First-principles data

| Crystal | Space group | Theory | Result |
|---|---|---|---|
| CaCrGe3 | P63/mmc | DFT-r2SCAN | average atomic basin volume of calcium from Bader analysis 13.5 Å3; average atomic basin volume of chromium from Bader analysis 12.2 Å3; average atomic basin volume of germanium from Bader analysis 22.9 Å3 |
| tetragonal Sc-Co-In compound Sc2CoIn | P4/mmm | DFT-r2SCAN | average atomic basin volume of scandium from Bader analysis 12.0 Å3; average atomic basin volume of cobalt from Bader analysis 22.8 Å3; average atomic basin volume of indium from Bader analysis 29.6 Å3 |